{"compound": "Pb2ZrTiO6", "space_group": "R3m", "system": "Rh on Pb's site, on the 3a site with 9 O neighbours at a mean 2.77 Å, in the growth that favours it most, with chemical potentials relative to the elements of 0 eV for Rh and -0.93 eV for Pb", "method": "r2SCAN with HSE06 band edges", "remark": "not checked against measurements", "formation energy with Fermi level at valence band top (charge +4) [eV]": -1.35, "formation energy with Fermi level at valence band top (charge +3) [eV]": -0.68, "formation energy with Fermi level at valence band top (charge +2) [eV]": -0.41, "formation energy with Fermi level at valence band top (charge +1) [eV]": 0.30, "formation energy with Fermi level at valence band top (charge 0) [eV]": 1.80, "formation energy with Fermi level at valence band top (charge -1) [eV]": 3.53}
{"compound": "wurtzite GaN", "system": "nitrogen self-interstitial next to scandium replacing gallium, charge +1, spin 1, about Cs symmetry, nucleus: Ga with 4 N at 1.95 to 1.96 Å, 3.62 Å from the atom with the most spin", "method": "HSE06", "remark": "the isotropic part lacks core polarization", "isotropic ⁶⁹Ga hyperfine coupling a [MHz]": -5.83, "axial ⁶⁹Ga hyperfine coupling b (A∥ = a + 2b) [MHz]": 0.44}
{"compound": "α-Al2O3", "space_group": "R-3c", "system": "Pt on Al's site, charge -2, spin 1/2, about C1 symmetry, nucleus: O with 3 Al at 1.76 to 1.89 Å and 1 Pt at 2.02 Å, 2.02 Å from the atom with the most spin", "method": "r2SCAN on HSE06 geometries", "remark": "this charge is never the stable one; in a test radical the isotropic part was over 25% off the all-electron value", "isotropic ¹⁷O hyperfine coupling a [MHz]": -8.43, "axial ¹⁷O hyperfine coupling b (A∥ = a + 2b) [MHz]": -6.32}
{"compound": "monoclinic (P21/c) HfO2 with Be on 3.12% of the cation sites and compensating vacancies on 1.56% of the O sites", "system": "clamped to the polar phase's (001) plane at +2% biaxial strain, in its own lowest orientation, one quasi-random Hf31BeO63 cell", "method": "HSE06 on r2SCAN+rVV10 geometries", "remark": "not checked against measurements", "energy relative to the polar Pca21 film [meV per formula unit]": -94.5}
{"compound": "the reaction Ti(HCl)CpNCl* → TiCpNCl* + HCl* on N/Ti-terminated TiN(100)", "method": "harmonic transition-state theory on rev-vdW-DF2", "remark": "this method missed its lab check on barriers; no saddle was found on the path; a reactant or product has no intact minimum", "log10 of the forward rate constant in s⁻¹ (200 °C)": 11.3, "log10 of the forward rate constant in s⁻¹ (300 °C)": 11.8, "log10 of the forward rate constant in s⁻¹ (400 °C)": 12.2}
{"compound": "ordered AlSb0.5As0.5", "space_group": "P-4m2, No. 115", "system": "tantalum replacing aluminum, an ordered alloy", "method": "HSE06", "emission width at 300 K (electron capture at charge +1) [eV]": 0.20}
{"compound": "α-cristobalite SiO2(101) with 4.9 single silanols per nm²", "system": "reaction O-H* + BH3 → O-BH2* + H2 (first ligand exchange), 1.63 nm² cell", "method": "HSE06-D3(BJ)//r2SCAN+rVV10", "remark": "r2SCAN+rVV10 missed its lab check on barriers", "activation barrier (from the adsorbed state) [eV]": 0.94, "transition-state energy (relative to the separated reactants) [eV]": -0.02, "reverse barrier (from the adsorbed products) [eV]": 1.37}
{"compound": "polar orthorhombic HfO2", "space_group": "Pca21, No. 29", "system": "titanium replacing hafnium next to silicon replacing hafnium, charge -3, spin 3/2, about C1 symmetry, nucleus: Si with 3 O at 1.67 to 1.70 Å, part of the defect, 3.24 Å from the atom with the most spin", "method": "PBEsol on HSE06 geometries", "remark": "a state with opposed spins is lower; the ground state is unsure; the electron may be partly the host's own", "net spin on the atom (in its Voronoi cell) [electrons]": 0.561}
{"compound": "amorphous In-Ga-Zn oxide (In:Ga:Zn = 1:1:4)", "system": "Zn atom (bonded to 4 O; 2.33 Å from the defect) at an O vacancy with one H 3.6 Å away (charge -1; as H on metal; the missing O was bonded to 2 In and 2 Zn; the metals nearest to the vacant site are In at 1.8 Å, In at 2.1 Å, Zn at 2.3 Å, Zn at 2.4 Å and In at 3.5 Å)", "method": "LAK on r2SCAN geometries", "remark": "such values missed their lab check; a learned potential made the glass; it may ionize in a larger cell; metals trap two of the electrons, and in HSE06 such forms are almost never as stable as charge +1", "quadrupole coupling C_Q of ⁶⁷Zn [MHz]": 50.2}
{"compound": "cation-anion co-doped ZrO2 (V on 12.5% of metal sites, N on 6.25% of anion sites) in the antipolar orthorhombic Pbca phase", "system": "stress-free, one quasi-random Zr28V4O60N4 cell", "method": "r2SCAN+rVV10", "mean Bader charge of V [e]": 2.17, "mean Bader charge of Zr [e]": 2.68, "mean Bader charge of O [e]": -1.32, "mean Bader charge of N [e]": -1.14}
{"compound": "ZnSe", "space_group": "F-43m, No. 216", "system": "Zn-site Cu in the core of the 30° Zn-core Shockley partial, Burgers vector 1/6⟨112⟩, line along ⟨110⟩, glide plane (111), core structure: glide set, unreconstructed, one defect per 16.0 Å of line", "method": "HSE06 on r2SCAN geometries", "remark": "the same calculation in r2SCAN missed its lab check in Si; includes the potential of a charged line, which depends on the cell", "binding energy to the dislocation (positive if they attract, charge -1) [eV]": 0.91}
{"compound": "4H-SiC", "space_group": "P63mc, No. 186", "system": "boron replacing carbon next to aluminum replacing silicon, 4H polytype, charge -1, spin 1/2, on the hexagonal site of Si and the quasi-cubic site of C, about Cs symmetry, nucleus: Si with 3 C at 1.89 to 1.90 Å and 1 B at 1.91 Å, 1.91 Å from the atom with the most spin", "method": "DD-PBE0 on HSE06 geometries", "remark": "the isotropic part lacks core polarization", "isotropic ²⁹Si hyperfine coupling a [MHz]": 20.1, "axial ²⁹Si hyperfine coupling b (A∥ = a + 2b) [MHz]": 0.93}
{"compound": "F in fcc Al at the Σ = 11 symmetric tilt boundary, GB plane (113), rotation axis [1-10]", "system": "one solute atom per 0.93 nm²", "method": "r2SCAN", "remark": "only its sign was checked against measurements", "Rice-Wang change in the work of separation per solute atom (negative if embrittling) (solute left where the cleavage finds it) [eV]": -1.05, "change in the work of separation per area (solute left where the cleavage finds it) [J/m²]": -0.18}
{"compound": "short-circuited TiN(111)/Pca2_1-HfO2(001)/TiN(111) heterostructure with each electrode terminated by its Ti plane", "system": "10 cation planes thick, rock-salt TiN strained to fit the film, abrupt single-domain model, polarization counted from cubic fluorite, planes counted from the interface that the polarization points away from", "method": "r2SCAN+rVV10", "remark": "not checked against measurements", "density of states at the Fermi level in cation plane 7 [per eV per cation]": 0.00011, "density of states at the Fermi level in cation plane 8 [per eV per cation]": 0.0015, "density of states at the Fermi level in cation plane 9 [per eV per cation]": 0.019, "density of states at the Fermi level in cation plane 10 [per eV per cation]": 0.29}
{"compound": "Pd diffusion along the Σ7 (21-30)[0001] symmetric tilt grain boundary in hcp Ru", "method": "r2SCAN", "remark": "this method missed its lab check; may depend on the cell's width", "migration barrier of the Pd interstitial or interstitialcy (along [4-510]) [eV]": 3.62}
{"compound": "the reaction Al(CH3)3F* → Al(CH3)3* + F* on Al-terminated D023-ZrAl3(110)", "method": "optB88-vdW//rev-vdW-DF2", "remark": "the same calculation in rev-vdW-DF2 missed its lab check", "activation barrier from the adsorbed reactant [eV]": 1.06}